Computed values

Crystal; Space group; Functional; Enthalpy of mixing ΔH_mix from the Pbcn end members SnO₂ and GeO₂ [meV per atom]
orthorhombic SnGeO₄; Pnc2, orthorhombic; rev-vdW-DF2; 35.58